PBE run on Be12Ti (#12), neutral Be vacancy (10-fold site), Be-rich environment, 26 atoms per supercell finished: formation energy = 1.70 eV
PBEsol run on Nb3S4 (#176), neutral Nb vacancy, S-rich environment, 28 atoms per supercell finished: formation energy = -0.42 eV
optB88-vdW run on TiPt2Se6 (#164), neutral Pt vacancy, 36-site supercell, all Δμ = 0 relative to the elemental phases (remark: doubtful: it includes the strain energy of another functional's geometry) finished: formation energy = 2.73 eV
PBE+D3(BJ) run on La4BiSb (#107), neutral Bi vacancy, 30-site supercell, all Δμ = 0 relative to the elemental phases finished: formation energy = 4.05 eV
PBEsol run on BiSb3S3Te3, neutral S antisite on the Te site (site 1 of 3) in a sheet, 20-site supercell, all Δμ = 0 relative to the elemental phases finished: formation energy = -0.18 eV
PBEsol run on NaAlSi (P4/nmm), neutral O interstitial, 24-atom cell, from the pure elements finished: formation energy = -3.28 eV
PBE run on KCrP2S7 (#5), neutral S vacancy (site 4 of 4), 33-site supercell, all Δμ = 0 relative to the elemental phases finished: formation energy = 1.05 eV
PBE run on LiAgTa2Te6 (#12), neutral Te vacancy (next to 2 Ag, 3 Ta and 7 Te), 30-site supercell, all Δμ = 0 relative to the elemental phases (remark: doubtful: it includes the strain energy of another functional's geometry) finished: formation energy = 1.11 eV